Simulation summary

Q: What does r2SCAN give for Ni₂PtGa (P4/mmm)?
A: The avg. Bader charge (Ni) is 0.09 e, the avg. Bader charge (Pt) is -0.89 e and the avg. Bader charge (Ga) is 0.71 e.